Simulation summary

Q: What does HISS give for In2Ni3Sn [P6/mmm] (remark: without LO-TO splitting)?
A: The highest-frequency Γ mode without LO–TO splitting is 267 cm^-1.

Q: What does r2SCAN+D3(BJ) give for HfSnS2Te2 [P3m1] (+1% uniaxial strain along [11-20]) (remark: without LO-TO splitting)?
A: The highest-frequency Γ mode without LO–TO splitting is 298 cm^-1.